Simulation summary

a mean-field microkinetic model on rev-vdW-DF2 (worse than guessing on published processes) gives thermal ALD of TiSi on Si-terminated TiSi(210) (axes b < c < a) from Ti(C6H6)2, then SiH3Cl (doses: 10 Pa for 2 s then 100 Pa for 10 s, with 5 s purges) (remark: this model missed its lab check; the model has no sink for the precursor's carbon, so any that stays limits growth; no growth of TiSi, with solid SiC favoured; that may be false, as this functional puts deposition too far uphill; not yet steady) a net growth per cycle (GPC) of Si at 400 °C of 0.00 atoms/nm² and a net growth per cycle (GPC) of Ti at 400 °C of 0.00 atoms/nm². r2SCAN meta-GGA gives a Zn atom (bonded to 4 O; 2.66 Å from the defect) at an O vacancy with one H 2.7 Å away (charge -1; as H on metal; the missing O was bonded to 1 In, 1 Ga and 1 Zn; the metals nearest to the vacant site are In at 1.3 Å, Ga at 1.6 Å, Zn at 2.7 Å, In at 3.1 Å and Ga at 3.4 Å) in amorphous InGaZnO4 (cooled at 270 K/ps) (remark: such values missed their lab check; a learned potential made the glass; metals trap two of the electrons, and in HSE06 such forms are almost never as stable as charge +1) a QCC C_Q for Zn-67 of -21.4 MHz and an EFG tensor asymmetry of 0.39. rev-vdW-DF2//r2SCAN+rVV10 gives the reaction H(surface) + HCl(g) → Cl(surface) + H2(g) on mixed H/Cl-terminated Ge(100)-(2×1), made from the one-H-per-dimer-atom surface by replacing 3.1 H per nm² with Cl (in-plane supercell area: 1.28 nm2) (remark: r2SCAN+rVV10 missed its lab check on metals) a mean ΔE_rxn from zero up to this coverage of -0.71 eV and an incremental reaction energy, averaged from 1.6 per nm² up to this coverage of -0.67 eV. RPBE gives an adsorbed tantalum cluster of 4 atoms on clean TaC(100) (most stable structure located, not reacted with the substrate) (remark: the same calculation in r2SCAN+rVV10 missed its lab check; the intact adatom is only metastable) a cluster binding energy per atom vs. separated adatoms on the surface (positive = bound) of 1.71 eV. PBEsol on HSE06 geometries predicts that an osmium-on-zirconium substitution (Os_Zr) in monoclinic ZrO₂ (P2₁/c, #14) (charge -3, spin 1/2, about C1 symmetry, nucleus: Zr with 7 O at 2.05 to 2.36 Å, 3.65 Å from the atom with the most spin) (remark: this charge is never the stable one) has an atomic spin population (Voronoi partitioning) of 0.007 electrons. r2SCAN meta-GGA gives Ge on Ga's site next to In on Ga's site in wurtzite GaN (P63mc) (charge +1, atom: Ge with 4 N at 1.86 to 1.89 Å, part of the defect) a Ge Bader charge q (ground state) of 2.03 e. RPBE predicts that AlP (F-43m) (in shear on (111) along [11-2], other stresses relaxed) has a true shear stress τ at γ = 21% of 5.45 GPa, a true shear stress τ at γ = 24.5% of 5.93 GPa, a true shear stress τ at γ = 28% of 6.32 GPa, a true shear stress τ at γ = 31.5% of 6.63 GPa, a true shear stress τ at γ = 35% of 6.73 GPa and a true shear stress τ at γ = 38.5% of 6.72 GPa. rev-vdW-DF2 on r2SCAN+rVV10 geometries gives the reaction Si-O + H2S → Si-SH + H-O of one molecule with one Si-O bond in B- and P-doped silica glass with B:P:Si = 3:2:14 (simulated as Si₂₈B₆P₄O₇₅) (single site chosen for a low-energy product: bond length 1.6 Å, Si under attack bound to 4 O, departing O bound to 1 B and 1 Si with a bond angle of 140°) (remark: barely checked against measurements; the glass is a bond-switching model; probably about 0.2 eV too low, to judge by coupled cluster on molecules) a transition state energy ETS (referenced to the free gas and pristine glass) of 1.89 eV and an Ea (from the molecule's lowest state next to the bond) of 2.19 eV. DD-PBE0 predicts that H_i in a-In-Ti-O (In:Ti = 5:1) (model 3 (155 atoms/cell)) (remark: a learned potential made the glass; the activation energy is too high, to judge by measurements on In-Ga-Zn oxides) has a macroscopic migration barrier, highest saddle on the easiest long-range path minus deepest-site energy, q = +1 of 1.35 eV. HSE06 on r2SCAN geometries predicts that an O atom (bonded to 4 In; 3.20 Å from the defect) at interstitial H (charge -1; as H on metal; nearest metals In at 1.8 Å, In at 1.9 Å, Zn at 2.2 Å, Zn at 3.5 Å and In at 3.5 Å) in a-In-Zn-O (cation ratio In:Zn = 5:1) (remark: such values missed their lab check; a learned potential made the glass; usually not the lowest form at this charge) has a ¹⁷O C_Q of 1.44 MHz. r2SCAN on HSE06 geometries gives an iron-on-silicon substitution (Fe_Si) in β-SiC (3C polytype, charge +2, spin 1, about Td symmetry, nucleus: Si with 4 C at 1.88 to 1.89 Å, 4.37 Å from the atom with the most spin, mean of 6 alike) (remark: may be spin-contaminated; the isotropic part lacks core polarization) an isotropic ²⁹Si hyperfine parameter A_iso of -0.64 MHz and an anisotropic part b of the silicon-29 hyperfine interaction (where A∥ = a + 2b) of -0.23 MHz. HSE06 on r2SCAN geometries predicts that an O atom (bonded to 2 In and 2 Zn at 1.90 to 2.21 Å) in non-crystalline In–Ga–Zn oxide with [In]:[Ga]:[Zn] = 2:1:3 (defect-free, melt-quenched sample 6) (remark: such values missed their lab check; a learned potential made the glass) has a ¹⁷O C_Q of 3.50 MHz. r2SCAN on r2SCAN+rVV10 geometries gives the reaction Ge-Ge + H2O → Ge-OH + H-Ge of one molecule with one Ge-Ge bond in GeSe in the amorphous state (reaction at one typical bond 2.5 Å long, with 2 Se and 2 Ge around the attacked germanium and 2 Se and 2 Ge around the outgoing one, whose remaining bonds lie 92°, 99° and 144° from the reacting bond) (remark: barely checked against measurements; a learned potential made the glass; probably about 0.2 eV too low, to judge by coupled cluster on molecules) a transition state energy ETS (referenced to the free gas and pristine glass) of 1.78 eV and an Ea (from the molecule's lowest state next to the bond) of 2.11 eV. PBEsol at r2SCAN's lattice gives B on Si's site next to interstitial Cr in diamond cubic Si (Fd-3m) (charge 0, C3v symmetry) (remark: further local modes may be missing) a minimum B-Si bond distance at the defect in the 64-site cell with one k-point of 2.063 Å. rev-vdW-DF2 gives a vacancy of Mo beside O on Te's site in free-standing monolayer 2H-MoTe2 (remark: such values missed their lab check) a (−1/−2) defect level above the top of the valence band of 1.42 eV, a (−1/−2) defect level below the bottom of the conduction band of -0.31 eV and an ε(-1/-2) − E_vac of -3.66 eV. rev-vdW-DF2 predicts that an ordered monolayer of the phosphonic acid C7H9O3P (R-PO(OH)2 → RPO3H* + ½ H2, R = benzyl) on bare Ni(111) (3.21 molecules per nm², 1 per cell) (remark: this kind of calculation missed its lab check; such tilts were far too large) has a cant angle of the chains from the surface normal of 71 degrees. r2SCAN ΔSCF on r2SCAN+rVV10 geometries gives a surface O atom (bonded to 2 Zn, and to Cl of the adsorbate; level with the adsorbate-free surface's top heavy atom) beside reacted ClF3 (split into ClF2 (on O and Zn) and F (on Zn)) on clean wurtzite ZnO(101̄0) (at a coverage of 0.75/nm²) (remark: its lab check passed, but had no case like this; other products may be lower; less sure, as electrons probably drifted into a level that the hole pulls down) an O 1s core-level binding energy (CLBE, from the surface's pre-adsorption vacuum level, aligned to one measured peak) of 538.44 eV, an O 1s binding energy shift relative to the substrate peak of 2.97 eV and a final-state contribution to the O 1s core-level shift relative to the substrate peak of 0.33 eV. optB88-vdW//rev-vdW-DF2 gives the reaction Rh(MeCp)(chd)* + O* → Rh(cyclo[C(CH2)CHCHCHCH])(chd)* + OH* on Rh(111) precovered with 7.6 O per nm² (1.57 nm² cell, chd: 1,3-cyclohexadiene) (remark: the same calculation in rev-vdW-DF2 missed its lab check on clean surfaces' barriers; the layer has a lower arrangement that the search missed; the layer rearranges into a higher form than its reference, and a lower one may exist; the search may have missed a lower arrangement of the layer; it binds differently on the clean surface; the clean surface's cell may differ in width) a transition-state destabilization relative to the clean surface, both energies referenced to the gas (positive = less stable) of 0.80 eV. DFT (PBEsol) gives zinc at the coincidence-lattice interface of molybdenum (110) with the titanium-terminated (111) face of TiN (one impurity atom per 0.98 nm², near-coincidence match of 14:13 surface cells, in-plane rotation 0.8°, misfit accommodated by straining TiN 0.2% and -2.7%) (remark: not checked against measurements; an idealized interface, with no sites tried inside the TiN) a min E_seg vs. substitutional solute in bulk Mo (E_seg < 0: segregation favored) of -0.30 eV. HISS gives a tellurium vacancy (V_Te) in ZnTe (total magnetic moment 0 μB for q = +2 and 1 μB for q = +1) (remark: one charge is never the lowest (negative U); one vibration describes it poorly; other motions may carry the capture; such barriers missed their lab check, and real ones can be far lower) a Marcus barrier for electron capture in charge state +2 of 0.00 eV. DD-PBE0 on HSE06 geometries predicts that the tungsten-scandium pair (W_Hf–Sc_Hf) in monoclinic HfO₂ (charge +2, spin 1/2, about C1 symmetry, nucleus: Sc with 7 O at 2.09 to 2.30 Å, part of the defect, 2.18 Å from the atom with the most spin) (remark: transition-metal guests' couplings missed their lab check) has a ⁴⁵Sc isotropic hfc constant of -10.8 MHz and an anisotropic hyperfine constant b of ⁴⁵Sc (A∥ = a + 2b) of 0.44 MHz. HSE06 on r2SCAN geometries predicts that an O atom (bonded to 3 In and 1 Ga; 2.69 Å from the defect) at an O vacancy with one H 2.3 Å away (charge -1; as H on metal; the missing O was bonded to 1 In and 2 Ga; the metals nearest to the vacant site are Ga at 1.7 Å, In at 1.7 Å, Ga at 2.2 Å, Zn at 3.2 Å and In at 3.2 Å) in non-crystalline In–Ga–Zn oxide with [In]:[Ga]:[Zn] = 2:1:1 (remark: such values missed their lab check; a learned potential made the glass; it may ionize in a larger cell; metals trap two of the electrons, and in HSE06 such forms are almost never as stable as charge +1) has a ¹⁷O C_Q of 3.51 MHz. rev-vdW-DF2 predicts that the band of the antisymmetric B-Cl stretch of Cl bonded to B (mixed with the skeletal bend at B bonded to two Cl and O; one mode per cell) at the reacting site after the step O-H* + BCl3 → O-BCl2* + HCl on hydroxylated (101) face of α-cristobalite SiO₂ with 4.9 OH nm⁻² present as single silanols (slab model with a cell area of 1.6 nm²) (remark: not checked against measurements; the product may have lower forms) has a per-cell infrared absorption intensity for light polarized normal to the surface of 35 km/mol. HISS gives N replacing O near the interface of an amorphous Al₂O₃ layer on amorphous InGa₃Zn₂O₈ (2.5 Å from interface 1 on the amorphous InGa₃Zn₂O₈ side) (remark: one site in one model; a metastable level in HSE06; includes a wider rearrangement of the stack; an unsure charge correction; the same calculation in HSE06 missed its lab check) a thermodynamic transition level ε(+3/+2) relative to the valence band maximum of amorphous InGa₃Zn₂O₈ of 2.47 eV. LAK on r2SCAN geometries gives Zn₂SnO₄ (P₄₁₂₂) with Ti replacing 6.25% of the Zn atoms, i.e. 1.5×10²¹ Ti atoms per cm³ (neutral impurity under periodic boundary conditions, site surrounded by 6 O, site-symmetry group 2, cell held at the undoped r2SCAN lattice, without spin-orbit coupling) (remark: the same calculation in HSE06 missed its lab check; the Fermi level is uncertain) a Fermi level relative to the valence band maximum of 3.682 eV and an increase in the optical absorption threshold energy of 1.414 eV. HSE06 ΔSCF gives an O atom (bonded to 1 H at 0.96 Å and 1 Si at 1.65 Å with an angle of 115°; bonded to the added H; 1.3 Å into the amorphous SiO2 from the interface) at interstitial H (charge +1; 2.1 Å into the amorphous SiO2 from the interface) in a stack of orthorhombic Hf0.5Zr0.5O2(100) on amorphous SiO2 (remark: atoms' shifts narrowly missed their lab check; one small model of the interface; the alloy is an ordered stand-in) an O 1s binding energy shift with respect to the same atom without the defect of 2.51 eV. ωB97M-V//ωB97X-D3(BJ) gives the gas-phase reaction Ru(C2H5)Cp(CO)2 + Si(OH)(OSiH3)3 → Ru(OSi(OSiH3)3)Cp(CO)2 + C2H6 (second reactant: a molecular model of a lone silanol; surface modeled: silica) (remark: not checked against measurements; a lower saddle may exist) a TS enthalpy at 298 K relative to separated reactants (singlet pathway, step 2 of 2) of 113.5 kJ mol⁻¹. optB88-vdW//rev-vdW-DF2 predicts that Cu(P(CH3)3)(acac) adsorbed on Al-terminated θ-CuAl2(001) precovered with 10.9 Al per nm² (1.83 nm² cell, acac: acetylacetonate) (remark: the same calculation in rev-vdW-DF2 missed its lab check on clean surfaces; the surface itself rearranges; an adsorbed state may be short-lived; it may split as it lands) has a ΔE_ads (negative for stable adsorption) of -3.22 eV. LAK with a full core hole on r2SCAN geometries gives an O atom (neighbours Ga at 1.86 Å (which has 4 O), In at 2.16 Å (6 O), In at 2.16 Å (6 O)) in a-In-Ga-O (cation ratio In:Ga = 2:1) (defect-free cell from quench 1, reconstructed into a lower-energy geometry, 1 eV spectral smearing, energy scale anchored to the experimental peak of ZnO) (remark: not checked against measurements; a learned potential made the glass) a σ_peak (O K-edge absorption, 1st of 5 peaks) of 1.04 Mb, an oxygen K-edge photoabsorption cross section at peak 2 of 5 of 0.78 Mb, an O K-edge XANES peak cross-section (peak 3 of 5) of 0.48 Mb, an O K-edge absorption cross section at the 4th of 5 peaks of 0.52 Mb and an O K-edge absorption cross section at the 5th of 5 peaks of 0.50 Mb. r2SCAN meta-GGA predicts that an O atom (bonded to 1 In and 2 Ga; 2.91 Å from the defect) at an O vacancy holding two H (charge 0; as two H on metals; the missing O was bonded to 2 In and 2 Ga; nearest metals Ga at 2.2 Å, In at 2.3 Å, In at 2.4 Å, Ga at 2.5 Å and In at 3.4 Å) in amorphous In-Ga-Zn oxide (In:Ga:Zn = 2:3:1) (remark: such values missed their lab check; a learned potential made the glass) has a ¹⁷O C_Q of 5.55 MHz and an EFG tensor asymmetry of 0.39. r2SCAN+rVV10 gives the etch step (*O)SiF3 + HF(g) → *OH + SiF4(g) (HF breaking the last Si-O back bond, with a neighbouring group of the surface as the proton's relay; once the site has reacted with 2 HF; the site also has a dative bond to *NH2) on amorphous Si2N2O with 1.7 NH2, 3.4 OH and 3.4 NH per nm² (at the Si that starts bonded to F at 1.64, F at 1.64, F at 1.67, N at 1.74 and O at 1.77 Å, whose 1.77 Å bond breaks, 1.18 nm² cell) (remark: this method missed its lab check on barriers; a higher saddle may lie on the way; its edge-sharing tetrahedra may be unusually reactive; one patch of a glass that a learned potential made; one site of one small amorphous model; other bonds change too; the reference surface relaxed to a lower form; the surface is metastable, as it has a lower form) an activation energy from the adsorbed state of 1.35 eV, a transition-state energy minus the sum of the isolated reactant energies of 0.48 eV and an E(TS) − E(adsorbed products) of 1.04 eV. r2SCAN molecular dynamics predicts that the recoil ejection of AlCl from the surface of initially clean α-Al₂O₃(0001) after substitution of O by 2 Cl (2.9 nm⁻²) (kick along the outward normal to the group fragment of 1 Al and 1 Cl as a whole with ligands that it shared with its neighbours, which has 3 Al-O and 1 Cl-Al bonds to the surface and whose Al lies 2.31 Å below the highest atom, 1.37 nm² cell at 0 K, one trajectory after a recoil of 22.56 eV) has a force pulling the fragment of 1 Al and 1 Cl back (at 6.5 fs) of 6.87 eV/Å, a force pulling the fragment of 1 Al and 1 Cl back (at 13.23 fs) of 8.44 eV/Å, a force pulling the fragment of 1 Al and 1 Cl back (at 20.39 fs) of 7.72 eV/Å, a force pulling the fragment of 1 Al and 1 Cl back (at 29.53 fs) of 4.16 eV/Å, a force pulling the fragment of 1 Al and 1 Cl back (at 39.61 fs) of 2.45 eV/Å and a force pulling the fragment of 1 Al and 1 Cl back (at 50.59 fs) of 1.33 eV/Å.